Computed values

compound & case & method & Wiberg bond order between ruthenium and the coordinated carboxyl oxygen & Ru–Ow Wiberg bond index (min) & highest WBI among the Ru–H2O bonds \\
\hline
[Ru(C2H3O2)(H2O)5]⁺ in aqueous solution & octahedral, singlet, ligand bound by 1 carboxyl O; ligand, in any protonation state: acetate & ωB97M-V/SMD//B3LYP-D4 with no outer waters & 0.37 & 0.26 & 0.30 \\